Computed values

Task: estimate the r2SCAN result for VCr2Ni9 in P4/mmm.
Answer: reflectance at 450 nm 69 %, reflectance at 550 nm 66 %, reflectance at 633 nm 67 % and reflectance at 650 nm 66 %

Task: estimate the r2SCAN result for beta-SrSi2.
Answer: reflectance at 450 nm 36 %, reflectance at 550 nm 42 %, reflectance at 633 nm 55 % and reflectance at 650 nm 58 %

Task: estimate the r2SCAN result for Ti5Ge3 in P6_3/mcm.
Answer: reflectance at 450 nm 46 %, reflectance at 550 nm 53 %, reflectance at 633 nm 55 % and reflectance at 650 nm 55 %

Task: estimate the r2SCAN result for HfZr2NiCu2In3 in Amm2.
Answer: reflectance at 450 nm 46 %, reflectance at 550 nm 52 %, reflectance at 633 nm 52 % and reflectance at 650 nm 52 %

Q: What does r2SCAN give for Pd3GaAs in Pmc2_1?
A: The reflectance at 450 nm is 54 %, the reflectance at 550 nm is 55 %, the reflectance at 633 nm is 57 % and the reflectance at 650 nm is 58 %.

Q: What does r2SCAN give for Ni8AlGe2 in C2/m?
A: The reflectance at 450 nm is 48 %, the reflectance at 550 nm is 54 %, the reflectance at 633 nm is 60 % and the reflectance at 650 nm is 61 %.

Task: estimate the r2SCAN result for LaIrP2 in R-3m.
Answer: reflectance at 450 nm 46 %, reflectance at 550 nm 45 %, reflectance at 633 nm 48 % and reflectance at 650 nm 49 %

Q: What does r2SCAN+rVV10 give for Ba3N2 in P-3m1?
A: The reflectance at 450 nm is 24 %, the reflectance at 550 nm is 20 %, the reflectance at 633 nm is 24 % and the reflectance at 650 nm is 26 %.

Task: estimate the r2SCAN+rVV10 result for GaSnSe in R-3m.
Answer: reflectance at 450 nm 30 %, reflectance at 550 nm 34 %, reflectance at 633 nm 32 % and reflectance at 650 nm 30 %

Q: What does r2SCAN give for AgAu4Ge in Amm2?
A: The reflectance at 450 nm is 62 %, the reflectance at 550 nm is 73 %, the reflectance at 633 nm is 75 % and the reflectance at 650 nm is 75 %.

Q: What does r2SCAN give for La2NiAg in P4/mmm?
A: The reflectance at 450 nm is 45 %, the reflectance at 550 nm is 54 %, the reflectance at 633 nm is 53 % and the reflectance at 650 nm is 53 %.

Q: What does r2SCAN give for Zr4Rh3Ir in I4/mmm?
A: The reflectance at 450 nm is 36 %, the reflectance at 550 nm is 38 %, the reflectance at 633 nm is 51 % and the reflectance at 650 nm is 53 %.